| Crystal | Symmetry | System | Functional | Remark | Effective mass of electrons [m_e] |
|---|---|---|---|---|---|
| TaAlO$_{4}$ | #36 | under 5 GPa | r²SCAN | doubtful | 2.09 |